Calculated properties

When orthorhombic TaTi2Mo5 [Fmmm, No. 69] is calculated with r2SCAN, the mean atomic volume is 16 A^3/atom.
When a Sn dopant on an Al site (SnAl) (site 2 of 3) in orthorhombic Al3P2As [Cmc2_1, No. 36] (1 of 36 replaced) is calculated with PBEsol, the calculated maximum bandgap in the neighbourhood of the Fermi energy is 1.506 eV and the calculated highest occupied to lowest unoccupied eigenvalue gap is 0.000 eV.
When a neutral P self-interstitial (P_{i}) in orthorhombic In8P7As [Pmmm, No. 47] (relative to the pure elements, supercell of 32 atoms) is calculated with PBEsol, the E_form is 0.8 eV.
We ran PET-MAD-S 1.6 (machine-learned potential) on the (311) surface of L12 Pt3Sn [Pm-3m] (6.0 Å film) and found that its surface energy σ is 1.6 J/m2.
We ran PBEsol on a (10-11) film of AgCu2Sn4 (about 7 Å thick (on the ordered crystal's own axes), with In for the outermost Sn) (remark: doubtful) and found that its DOS within ~0.2 eV of EF is 0.535 states/eV per atom.
When the (001) facet of tetragonal VNbO4 [I4_1/a, No. 88] (5.1 Å thick film) is calculated with HSE06, the magnetic moment is 0.3 μ_B/atom.
When a neutral Mg-on-Sc antisite (MgSc) in cubic MgSc3O [Pm-3m, No. 221] (periodic cell with 40 atoms) is calculated with OFR2, the DOS within ~0.4 eV of EF is 0.679 states/eV per atom.
We ran r2SCAN on the (110) surface of TiTaWRu [P4mm] (4.4 Å film) and found that its mean NN distance is 2.563 Å, its film thickness measured between the outermost atomic centers is 2.124 Å and its shortest interatomic contact is 2.532 Å.
When a neutral Y vacancy in Y3MnAl3Ge2 [P-62m] (27-atom cell) is calculated with PBEsol (remark: not the ground state; doubtful), the net spin magnetic moment per cell is 6.527 μB.
When the (10-10) facet of hexagonal FrSnAs [P6_3mc, No. 186] (7.3 Å thick film) is calculated with HISS+SOC, the electron affinity (EA) is 2.3 eV.
When a C dopant on a Ga site (CGa) (site 1 of 3) in rhombohedral Ga7Te10 [R32, No. 155] (1 of 14 replaced) is calculated with r2SCAN (remark: doubtful), the net spin magnetic moment per cell is 0.500 μB and the highest spin magnetic moment among all atomic sites is 0.077 μB.
We ran HISS on the (010) surface of HfTiNi2 [P21/m] (5.9 Å film) and found that its calculated E_gap is 0.0 eV.